Calculated properties

Compound, Symmetry, Case, Functional, Remark, Result
OH-functionalized amorphous SiO2 at 4.1 OH/nm², -, "etch step (*O)2SiF2 + HF(g) + iPrOH(g) → (*O)SiF3 + *OH + CH3(CH(CH3)(OH))(g) (HF breaking the Si-O back bond, with iPrOH as the proton's relay; once the site has reacted with 1 HF), Si center, neighbors before reaction F (1.57 Å), F (1.58 Å), O (1.60 Å) and O (1.61 Å), scission of the 1.61 Å bond, 1.45 nm² cell", HSE06-D3(BJ)//r2SCAN+rVV10 with a ωB97M-V cluster correction, "r2SCAN+rVV10 missed its lab check on barriers; one patch of a glass that a learned potential made; one site of one small amorphous model; the surface is metastable, as it has a lower form", "barrier height ΔE‡ above the adsorbed pre-reaction complex 0.63 eV; overall activation energy (maximum energy rise from any state to any later state, desorption included) 1.01 eV"
reaction EtCpH* → (EtCp)* + H* on Ni/Si-terminated NiSi(111) precovered with 1.9 (EtCp) per nm², -, "1.54 nm² cell, EtCpH: 1-ethylcyclopentadiene", r2SCAN+rVV10//rev-vdW-DF2, not checked against measurements, ΔE_rxn (species adsorbed separately) -0.59 eV
aqueous deprotonation reaction [Zn(C2H7O7P2)(H2O)4]⁺ → [Zn(C2H6O7P2)(H2O)4] + H⁺, -, "ligand, in any protonation state: 1-hydroxyethane-1,1-diphosphonate", r2SCAN-D4/SMD//B3LYP-D4 with no outer waters and a literature proton hydration energy, the same calculation in ωB97M-V/SMD missed its lab check; the method's mean absolute error on like measurements is 4.0 log units, −log₁₀ K_a (T = 25 °C) -3.1
non-crystalline In2O3, -, "O atom (bonded to 4 In; 3.10 Å from the defect) at an O vacancy holding two H (charge +2; as one H on metal and a hydroxyl; the missing O was bonded to 4 In; nearest metals In at 2.1 Å, In at 2.1 Å, In at 2.4 Å, In at 2.6 Å and In at 3.5 Å)", DFT-r2SCAN, "not checked against measurements; a learned potential made the glass; without the cell's charged background, about 0.2 eV higher per unit of positive charge; with the core hole its sign may differ", "initial-state contribution to the O 1s binding energy shift from the average over O atoms in the defect-free film 1.15 eV; initial-state contribution to the O 1s binding energy shift, referenced to the same atom with no defect present 0.33 eV"
hexagonal lanthana, P-3m1, "Y_La–Al_La complex, charge +1, spin 1/2, about C1 symmetry, nucleus: O with 1 O at 2.47 Å, 1 Y at 2.47 Å and 4 La at 2.58 to 3.17 Å, with the most spin", DFT-HSE06, "a lower, rearranged state exists", p-orbital spin population in the atom's PAW sphere 0.627 electrons
rock-salt magnesia, -, "V_O–Ti_Mg complex, charge +1, spin 1/2, about C2v symmetry, nucleus: O with 1 Ti at 2.01 Å and 5 Mg at 2.14 to 2.22 Å, 2.01 Å from the atom with the most spin, mean of 2 alike", DFT-HSE06, -, oxygen-17 hyperfine interaction tensor eigenvalue closest to zero 2.34 MHz; intermediate-magnitude principal value of the ¹⁷O hyperfine tensor 3.45 MHz; largest-magnitude principal value of the ¹⁷O hyperfine tensor 3.85 MHz; core contribution to the ¹⁷O Fermi contact term -1.78 MHz
the reaction Zr(cyclo[C(CH2)CHCHCHCH])* → Zr* + cyclo[C(CH2)CHCHCHCH]* on Al-terminated D023-ZrAl3(110), -, -, harmonic transition-state theory on optB88-vdW//rev-vdW-DF2, the same calculation in rev-vdW-DF2 missed its lab check on barriers; a much lower path may exist, "log10 k_fwd (s⁻¹) at 200 °C -13.1; log10 k_fwd (s⁻¹) at 300 °C -8.6; log10 k_fwd (s⁻¹) at 400 °C -5.4; log10 of the site-normalized backward rate constant in s⁻¹ at unit coverages, 300 °C 7.6"
W substituting for Al at the Σ3 (111)[1-10] symmetric tilt grain boundary in CsCl-type RuAl, -, 1.62 solute atoms per nm², DFT-r2SCAN, the solute's site lies off the boundary plane, "shortest W–Ru interatomic distance 2.51 Å; shortest W–Al interatomic distance 3.01 Å; net atomic charge of the W solute from Bader analysis 0.86 e; Δδ_n (normal expansion, relative to clean GB) 0.05 Å"